DFT results

HSEsol gives tetragonal Pt₂AgZn₂ in No. 127 a calculated band gap of 0.00 eV.
HSE predicts that Hf2In in P21/m has a calculated band gap of 0.00 eV.
EV93 predicts that Cs2SrZn2S4 in C2/m has a calculated band gap of 2.97 eV.
PBEsol+DMFT predicts that the tetragonal CrRh₂ (001) surface in No. 141 (5.6 Å thick film) has a calculated band gap of 0.00 eV.